Calculated properties

1. nickel–yttrium neutral-atom pair in isolation, lowest-energy state found, with respect to the isolated atoms: scalar-relativistic ωB97M-V (remark: not checked against measurements) E_int at R = 2 Å -1.348 eV
2. germanium–krypton neutral-atom pair in isolation, lowest-energy state found, with respect to the isolated atoms: scalar-relativistic MP2 (remark: not checked against measurements) E_int at R = 1.4 Å 29.25 eV, E_int at R = 1.5 Å 19.97 eV, E_int at R = 1.6 Å 13.66 eV, E_int at R = 1.8 Å 6.427 eV, E_int at R = 2 Å 3.012 eV, E_int at R = 2.2 Å 1.369 eV
3. cobalt–palladium neutral-atom pair in isolation, lowest-energy state found, with respect to the isolated atoms: scalar-relativistic PBE0 (remark: not checked against measurements) E_int at R = 0.3 Å 7937.1 eV, E_int at R = 0.35 Å 5331.7 eV, E_int at R = 0.4 Å 3699.1 eV, E_int at R = 0.45 Å 2649.2 eV, E_int at R = 0.5 Å 1947.8 eV, E_int at R = 0.6 Å 1027.7 eV
4. strontium–barium neutral-atom pair in isolation, lowest-energy state found, with respect to the isolated atoms: scalar-relativistic MP2 (remark: not checked against measurements; less sure, as one determinant describes the pair poorly) E_int at R = 2.4 Å 4.275 eV, E_int at R = 2.6 Å 2.997 eV, E_int at R = 2.8 Å 2.286 eV, E_int at R = 3 Å 1.883 eV, E_int at R = 3.75 Å 0.717 eV
5. neon–magnesium neutral-atom pair in isolation, lowest-energy state found, with respect to the isolated atoms: scalar-relativistic CCSD(T) (remark: not checked against measurements) E_int at R = 0.8 Å 90.65 eV, E_int at R = 0.9 Å 54.60 eV, E_int at R = 1 Å 32.78 eV, E_int at R = 1.1 Å 19.87 eV, E_int at R = 1.2 Å 12.23 eV, E_int at R = 1.3 Å 7.694 eV
6. neon–antimony neutral-atom pair in isolation, lowest-energy state found, with respect to the isolated atoms: scalar-relativistic MP2 (remark: not checked against measurements) E_int at R = 1.1 Å 56.67 eV, E_int at R = 1.2 Å 36.02 eV, E_int at R = 1.3 Å 23.35 eV, E_int at R = 1.4 Å 15.54 eV, E_int at R = 1.5 Å 10.65 eV, E_int at R = 1.6 Å 7.566 eV
7. iodine–iridium neutral-atom pair in isolation, lowest-energy state found, with respect to the isolated atoms: scalar-relativistic ωB97M-V (remark: not checked against measurements; lacks spin-orbit coupling, which matters here) E_int at R = 2 Å 0.349 eV, E_int at R = 2.2 Å -2.027 eV
8. lithium–tungsten neutral-atom pair in isolation, lowest-energy state found, with respect to the isolated atoms: scalar-relativistic MP2 (remark: not checked against measurements) E_int at R = 0.125 Å 9297.1 eV, E_int at R = 0.15 Å 6629.2 eV, E_int at R = 0.2 Å 3660.3 eV, E_int at R = 0.25 Å 2216.5 eV, E_int at R = 0.3 Å 1444.5 eV, E_int at R = 0.35 Å 987.5 eV